{"compound": "Al2Cu3La", "space_group": "P6/mmm, No. 191", "method": "LDA", "atomic volume [Å³/atom]": 15.9}
{"compound": "Cs2K2ZnBi2", "space_group": "R-3m", "method": "HSE06", "atomic volume [Å³/atom]": 50.6}
{"compound": "MnTeF", "space_group": "P3m1, No. 156", "method": "rVV10", "remark": "not the ground state", "formation energy per atom [eV atom⁻¹]": -1.05}
{"compound": "Sn3Cu2", "space_group": "P-3m1, No. 164", "method": "optB88-vdW", "electronic density of states near the Fermi level (within about 0.2 eV) [states/eV per atom]": 0.395}